First-principles data

Task: estimate the r2SCAN+rVV10 result for At₆Cs₂LiSc (Fm-3m).
Answer: field gradient Vzz (Cs) 0.00 ×10²¹ V/m², field gradient Vzz (Li) 0.00 ×10²¹ V/m², field gradient Vzz (Sc) 0.00 ×10²¹ V/m², field gradient Vzz (At) 50.5 ×10²¹ V/m² and field gradient's asymmetry (At) 0.00

Q: What does r²SCAN give for Al₂GeLaPt (I4mm)?
A: The field gradient Vzz (La) is 4.97 ×10²¹ V/m², the field gradient's asymmetry (La) is 0.00, the quadrupole coupling size (La) is 24.8 MHz, the highest NQR line (La) is 5.31 MHz, the field gradient Vzz (Al) is 3.53 ×10²¹ V/m² and the field gradient's asymmetry (Al) is 0.60.

Task: estimate the r2SCAN+rVV10 result for CdNaTe₂Tl (C2/m).
Answer: field gradient Vzz (Na) -0.49 ×10²¹ V/m², field gradient's asymmetry (Na) 0.52, quadrupole coupling size (Na) 1.24 MHz, highest NQR line (Na) 0.649 MHz, field gradient Vzz (Tl) 1.19 ×10²¹ V/m² and field gradient's asymmetry (Tl) 0.70

Q: What does r²SCAN give for Fe₂Pt₉Ru (P4/mmm)?
A: The field gradient Vzz (Fe) is -1.27 ×10²¹ V/m², the field gradient's asymmetry (Fe) is 0.00, the field gradient Vzz (Ru) is -2.41 ×10²¹ V/m², the field gradient's asymmetry (Ru) is 0.00, the quadrupole coupling size (Ru) is 26.8 MHz and the highest NQR line (Ru) is 8.04 MHz.

Q: What does r²SCAN give for As₄La₂Rh₄Sr (Pmmm)?
A: The field gradient Vzz (Sr) is 2.29 ×10²¹ V/m², the field gradient's asymmetry (Sr) is 0.27, the quadrupole coupling size (Sr) is 16.9 MHz, the highest NQR line (Sr) is 2.80 MHz, the field gradient Vzz (La) is 4.03 ×10²¹ V/m² and the field gradient's asymmetry (La) is 0.03.

Task: estimate the r²SCAN result for Au₄Mg₂Sr₃ (C2/m).
Answer: field gradient Vzz (Mg) -0.48 ×10²¹ V/m², field gradient's asymmetry (Mg) 0.89, quadrupole coupling size (Mg) 2.32 MHz and highest NQR line (Mg) 0.626 MHz

Task: estimate the r2SCAN+rVV10 result for C₉H₁₈ClN (P2₁).
Answer: field gradient Vzz (N) -3.07 ×10²¹ V/m², field gradient's asymmetry (N) 0.04, quadrupole coupling size (N) 1.52 MHz, highest NQR line (N) 1.15 MHz, field gradient Vzz (Cl) 3.12 ×10²¹ V/m² and field gradient's asymmetry (Cl) 0.21

Task: estimate the r²SCAN result for Cd₂NaO₆Os (P2₁/c).
Answer: field gradient Vzz (Na) -1.18 ×10²¹ V/m², field gradient's asymmetry (Na) 0.91, quadrupole coupling size (Na) 2.96 MHz, highest NQR line (Na) 1.67 MHz, field gradient Vzz (Cd) -9.38 ×10²¹ V/m² and field gradient's asymmetry (Cd) 0.29

Q: What does r²SCAN give for La5Pb3Se (P63/mcm)?
A: The field gradient Vzz (Pb) is 22.7 ×10²¹ V/m², the field gradient's asymmetry (Pb) is 0.06, the field gradient Vzz (Se) is -2.42 ×10²¹ V/m² and the field gradient's asymmetry (Se) is 0.00.

Q: What does r2SCAN+U give for Sr2CoZrO6 (Fm-3m)?
A: The field gradient Vzz (Sr) is 0.42 ×10²¹ V/m², the field gradient's asymmetry (Sr) is 0.00, the quadrupole coupling size (Sr) is 3.12 MHz, the highest NQR line (Sr) is 0.520 MHz, the field gradient Vzz (Co) is 14.3 ×10²¹ V/m² and the field gradient's asymmetry (Co) is 0.01.

Task: estimate the r²SCAN result for B₂Co₂Ta (P2₁/m).
Answer: field gradient Vzz (Ta) 9.72 ×10²¹ V/m², field gradient's asymmetry (Ta) 0.26, quadrupole coupling size (Ta) 745 MHz and highest NQR line (Ta) 159 MHz

Task: estimate the r²SCAN result for FeRh₆Ru (P4/mmm).
Answer: field gradient Vzz (Fe) -0.50 ×10²¹ V/m², field gradient's asymmetry (Fe) 0.76, field gradient Vzz (Ru) -0.31 ×10²¹ V/m², field gradient's asymmetry (Ru) 0.39, quadrupole coupling size (Ru) 3.40 MHz and highest NQR line (Ru) 0.992 MHz

Task: estimate the r2SCAN+U result for AgF₆Li₂Ni (P1).
Answer: field gradient Vzz (Ag) -18.5 ×10²¹ V/m², field gradient's asymmetry (Ag) 0.17, field gradient Vzz (Ni) -2.10 ×10²¹ V/m², field gradient's asymmetry (Ni) 0.20, quadrupole coupling size (Ni) 8.24 MHz and highest NQR line (Ni) 4.15 MHz

Q: What does r²SCAN give for La2Mg6Ga3 (P-62m)?
A: The field gradient Vzz (La) is -4.12 ×10²¹ V/m², the field gradient's asymmetry (La) is 0.00, the quadrupole coupling size (La) is 20.5 MHz, the highest NQR line (La) is 4.40 MHz, the field gradient Vzz (Ga) is -3.93 ×10²¹ V/m² and the field gradient's asymmetry (Ga) is 0.51.

Q: What does r2SCAN+rVV10 give for cotunnite-type Cl₂Sn?
A: The field gradient Vzz (Sn) is -8.10 ×10²¹ V/m² and the field gradient's asymmetry (Sn) is 0.67.

Task: estimate the r2SCAN+rVV10 result for C₂₄H₂₀AlCl₄P (I-4).
Answer: field gradient Vzz (Cl) 11.2 ×10²¹ V/m², field gradient's asymmetry (Cl) 0.03, quadrupole coupling size (Cl) 22.2 MHz and highest NQR line (Cl) 11.1 MHz

Task: estimate the r2SCAN+U result for FeO₃Zn (P-1).
Answer: field gradient Vzz (Zn) -2.83 ×10²¹ V/m², field gradient's asymmetry (Zn) 0.82, quadrupole coupling size (Zn) 8.36 MHz, highest NQR line (Zn) 2.28 MHz, field gradient Vzz (Fe) 2.56 ×10²¹ V/m² and field gradient's asymmetry (Fe) 0.65

Task: estimate the r2SCAN+U+rVV10 result for Cl₆MnTlV (C2).
Answer: field gradient Vzz (V) 6.69 ×10²¹ V/m², field gradient's asymmetry (V) 0.76, quadrupole coupling size (V) 8.41 MHz and highest NQR line (V) 1.69 MHz

Task: estimate the r2SCAN+U result for Br₆Ce₂Cs (P-31m).
Answer: field gradient Vzz (Cs) -0.71 ×10²¹ V/m², field gradient's asymmetry (Cs) 0.28, quadrupole coupling size (Cs) 0.059 MHz, highest NQR line (Cs) 0.013 MHz, field gradient Vzz (Br) -5.75 ×10²¹ V/m² and field gradient's asymmetry (Br) 0.19

Q: What does r²SCAN give for BSiTi₄ (P4/mcc)?
A: The field gradient Vzz (B) is 1.34 ×10²¹ V/m², the field gradient's asymmetry (B) is 0.00, the quadrupole coupling size (B) is 1.32 MHz and the highest NQR line (B) is 0.658 MHz.

Task: estimate the r²SCAN result for FeMnN₂ (I-42d).
Answer: field gradient Vzz (N) -1.01 ×10²¹ V/m², field gradient's asymmetry (N) 0.75, quadrupole coupling size (N) 0.501 MHz and highest NQR line (N) 0.470 MHz

Q: What does r2SCAN+U give for Ba₃NaO₉Pu₂ (P1)?
A: The field gradient Vzz (Na) is 0.33 ×10²¹ V/m², the field gradient's asymmetry (Na) is 0.40, the quadrupole coupling size (Na) is 0.825 MHz and the highest NQR line (Na) is 0.423 MHz.

Task: estimate the r²SCAN result for Cu₄Ga₃ (R-3).
Answer: field gradient Vzz (Ga) -2.23 ×10²¹ V/m², field gradient's asymmetry (Ga) 0.82, quadrupole coupling size (Ga) 9.23 MHz and highest NQR line (Ga) 5.11 MHz

Task: estimate the r2SCAN+rVV10 result for BiCa₃P (P4/mbm).
Answer: field gradient Vzz (Bi) 21.8 ×10²¹ V/m², field gradient's asymmetry (Bi) 0.08, quadrupole coupling size (Bi) 223 MHz, highest NQR line (Bi) 37.1 MHz, field gradient Vzz (P) -0.56 ×10²¹ V/m² and field gradient's asymmetry (P) 0.00